Cs4BiTaCl12 [R-3m], -1% biaxial strain in the (0001) plane
functional: WC
harmonic mean of the directional hole effective masses: 3.212 m_e

NaLiNb2O6 [R3]
functional: DFT (PBE)
harmonic mean of the directional hole effective masses: 2.946 m_e

ScIn$_{2}$AlO$_{6}$ [#146]
functional: vdW-DF-C09
harmonic mean of the directional hole effective masses: 1.601 m_e
Voigt–Reuss–Hill shear modulus: 74.35 GPa
Young's modulus (Voigt–Reuss–Hill average): 195.7 GPa
elastic stiffness constant C$_{11}$: 313.3 GPa
elastic stiffness constant C$_{12}$: 161.0 GPa

MgCdZn$_{2}$Si$_{2}$O$_{8}$ [#5], ε$_{biax}$ = -1.5% in the (010) plane, all other strains zero
functional: WC
remark: doubtful
harmonic mean of the directional hole effective masses: 2.801 m_e

Na$_{2}$HgI$_{4}$ [#82], under biaxial strain of -1% in the (001) plane
functional: DFT (PBEsol)
harmonic mean of the directional hole effective masses: 0.862 m_e
E(ε) − E(0): 0.181 meV per atom
average in-plane normal stress (+ tensile, − compressive): -0.074 GPa

Hf$_{2}$TiGeO$_{8}$ [#3], +1.5% strain applied along the [001] axis
functional: r2SCAN meta-GGA
remark: doubtful
harmonic mean of the directional hole effective masses: 2.956 m_e

GaAl$_{2}$As$_{3}$ [#44], -3.6% strain applied along the [100] axis
functional: optB88-vdW
harmonic mean of the directional hole effective masses: 0.189 m_e

PbGe4SiN8 [C2/m]
functional: DFT (PBE)
remark: doubtful
harmonic mean of the directional hole effective masses: 0.762 m_e

Mn$_{2}$STe [#6], +0.75% strain applied along the [100] axis
functional: DFT (PBE)
remark: doubtful: the gap is so narrow that the bands may be inverted
harmonic mean of the directional hole effective masses: 0.512 m_e

LaYAl$_{2}$O$_{6}$ [#123], at 2.5 GPa
functional: DFT (PBE)
remark: doubtful
harmonic mean of the directional hole effective masses: 0.868 m_e

NiWO4 [P2/c], -1.5% uniaxial strain along [001]
functional: PBEsol+U
remark: doubtful
harmonic mean of the directional hole effective masses: 1.595 m_e

ScZnAlO4 [R3m]
functional: DFT (PBEsol)
remark: doubtful
harmonic mean of the directional hole effective masses: 1.753 m_e

LaBiIn2O6 [P-3m1], -0.8% biaxial strain in the (0001) plane
functional: DFT (PBEsol)
harmonic mean of the directional hole effective masses: 1.920 m_e
E(ε) − E(0): 1.199 meV per atom
average in-plane normal stress (+ tensile, − compressive): -1.506 GPa

KLiTe [#129]
functional: DFT (PBEsol)
remark: doubtful
harmonic mean of the directional hole effective masses: 0.609 m_e

SnC$_{2}$O$_{6}$ [#21]
functional: DFT (PBEsol)
harmonic mean of the directional hole effective masses: 2.292 m_e

Al$_{2}$AsSb [#31], -3% strain applied along the [010] axis
functional: GLLB-SC
harmonic mean of the directional hole effective masses: 0.338 m_e